{"formula": "ferroelectric Pca2_1 ZrO2(001) film sandwiched between Ti-terminated TiN(111) electrodes under short-circuit conditions", "case": "8 cation planes thick, rock-salt TiN strained to fit the film, abrupt single-domain model, polarization counted from cubic fluorite, with 1 O added for each outermost cation at its top interface, at the bottom electrode", "xc": "LDA on r2SCAN+rVV10 geometries", "remark": "the same calculation in r2SCAN+rVV10 missed its lab check; includes any change in the interface's bonding", "change in electron Schottky barrier height on polarization reversal (P away from minus toward the electrode) [eV]": 0.30}
{"formula": "wurtzite AlN(0001) capacitor with short-circuited Pt(111) electrodes", "case": "8 cation planes thick, fcc Pt strained to fit the film, abrupt single-domain model, with 1/3 N removed and 1/3 O added for each outermost cation at its top interface, at the bottom electrode", "xc": "LDA on r2SCAN+rVV10 geometries", "remark": "the same calculation in r2SCAN+rVV10 missed its lab check; an electrode reconstructed; includes any change in the interface's bonding", "change in electron Schottky barrier height on polarization reversal (P away from minus toward the electrode) [eV]": 0.02}
{"formula": "a shorted capacitor of polar (Pca21) Hf0.5Zr0.5O2 (001) between O-ended RuO2(100) electrodes", "case": "8 cation planes thick, ordered alloy, rutile RuO2 strained to fit the film, abrupt single-domain model, polarization counted from cubic fluorite, with 1 O added for each outermost cation at its top interface, at the bottom electrode", "xc": "LDA on r2SCAN+rVV10 geometries", "remark": "the same calculation in r2SCAN+rVV10 missed its lab check; carriers spilled into the film in r2SCAN+rVV10, so barriers and fields reflect a pinned band edge, not the interface; sensitive to spin; includes any change in the interface's bonding", "change in electron Schottky barrier height on polarization reversal (P away from minus toward the electrode) [eV]": 1.42}
{"formula": "a shorted capacitor of polar (Pca21) ZrO2 (001) between W(110) electrodes", "case": "8 cation planes thick, bcc W strained to fit the film, abrupt single-domain model, polarization counted from cubic fluorite, with 1/2 H added for each outermost cation at its top interface, at the top electrode", "xc": "r2SCAN+rVV10", "remark": "this method missed its lab check; includes any change in the interface's bonding", "change in electron Schottky barrier height on polarization reversal (P away from minus toward the electrode) [eV]": -0.16, "effective screening length of the electrodes [angstrom]": -0.013}
{"formula": "wurtzite Al0.67Sc0.33N(0001) capacitor with short-circuited Mo(110) electrodes", "case": "8 cation planes thick, ordered alloy with zigzag chains of the rarer cation, bcc Mo strained to fit the film, abrupt single-domain model, with 1/3 N added for each outermost cation at its top interface, at the top electrode", "xc": "LDA on r2SCAN+rVV10 geometries", "remark": "the same calculation in r2SCAN+rVV10 missed its lab check; an electrode reconstructed; includes any change in the interface's bonding", "change in electron Schottky barrier height on polarization reversal (P away from minus toward the electrode) [eV]": -0.36}
{"formula": "ferroelectric Pca2_1 Hf0.5Zr0.5O2(001) film sandwiched between Ti-terminated TiN(111) electrodes under short-circuit conditions", "case": "8 cation planes thick, ordered alloy, rock-salt TiN strained to fit the film, abrupt single-domain model, polarization counted from cubic fluorite, with 1/2 H added for each outermost cation at its top interface, at the top electrode", "xc": "spin-polarized r2SCAN+rVV10 on geometries relaxed without spin", "remark": "the same calculation in r2SCAN+rVV10 missed its lab check; includes any change in the interface's bonding", "change in electron Schottky barrier height on polarization reversal (P away from minus toward the electrode) [eV]": -0.51}
{"formula": "ferroelectric Pca2_1 Hf0.5Zr0.5O2(001) film sandwiched between O-terminated IrO2(100) electrodes under short-circuit conditions", "case": "8 cation planes thick, ordered alloy, rutile IrO2 strained to fit the film, abrupt single-domain model, polarization counted from cubic fluorite, with 1/2 O removed for each outermost cation at its top interface, at the bottom electrode", "xc": "TASK on r2SCAN+rVV10 geometries", "remark": "the same calculation in r2SCAN+rVV10 missed its lab check; an electrode reconstructed; includes any change in the interface's bonding", "change in electron Schottky barrier height on polarization reversal (P away from minus toward the electrode) [eV]": 2.35}
{"formula": "shorted HfO2-based FeCAP (Pca21 phase, (111) orientation) with Ni(111) electrodes", "case": "6 cation planes thick, fcc Ni strained to fit the film, abrupt single-domain model, polarization counted from cubic fluorite", "xc": "PBEsol with a finer k-mesh on r2SCAN+rVV10 geometries", "remark": "the same calculation in r2SCAN+rVV10 missed its lab check; includes any change in the interface's bonding", "change in electron Schottky barrier height on polarization reversal (P away from minus toward the electrode) [eV]": -0.03}
{"formula": "short-circuited TiN(111)/wz-AlN(0001)/TiN(111) heterostructure with each electrode terminated by its Ti plane", "case": "8 cation planes thick, rock-salt TiN strained to fit the film, abrupt single-domain model, with 1/3 N removed for each outermost cation at its top interface, at the top electrode", "xc": "TASK on r2SCAN+rVV10 geometries", "remark": "the same calculation in r2SCAN+rVV10 missed its lab check; sensitive to spin; includes any change in the interface's bonding", "change in electron Schottky barrier height on polarization reversal (P away from minus toward the electrode) [eV]": -0.79}
{"formula": "polar Pca2_1 Hf0.5Zr0.5O2(001) slab between the (110) faces of two tungsten electrodes shorted together", "case": "8 cation planes thick, ordered alloy, bcc W strained to fit the film, abrupt single-domain model, polarization counted from cubic fluorite, with Sc in place of all the outermost cations and 1/2 O removed for each outermost cation at its top interface, at the bottom electrode", "xc": "TASK on r2SCAN+rVV10 geometries", "remark": "the same calculation in r2SCAN+rVV10 missed its lab check; includes any change in the interface's bonding", "change in electron Schottky barrier height on polarization reversal (P away from minus toward the electrode) [eV]": -0.70}
{"formula": "short-circuited TiN(111)/wz-Al0.67Sc0.33N(0001)/TiN(111) heterostructure with each electrode terminated by its Ti plane", "case": "8 cation planes thick, ordered alloy with zigzag chains of the rarer cation, rock-salt TiN strained to fit the film, single domain, with 1/3 F added for each outermost cation at its top interface, at the top electrode", "xc": "PBEsol on r2SCAN+rVV10 geometries", "remark": "the same calculation in r2SCAN+rVV10 missed its lab check; the electrode is strained by up to 5.6%; an interface reacted; a band edge is near the Fermi level in r2SCAN+rVV10, so carriers may spill into the film; includes any change in the interface's bonding", "change in electron Schottky barrier height on polarization reversal (P away from minus toward the electrode) [eV]": -0.92}
{"formula": "polar Pca2_1 ZrO2(111) slab between the (0001) faces of two ruthenium electrodes shorted together", "case": "10 cation planes thick, hcp Ru strained to fit the film, abrupt single-domain model, polarization counted from cubic fluorite", "xc": "LDA on r2SCAN+rVV10 geometries", "remark": "the same calculation in r2SCAN+rVV10 missed its lab check; includes any change in the interface's bonding", "change in electron Schottky barrier height on polarization reversal (P away from minus toward the electrode) [eV]": -0.22}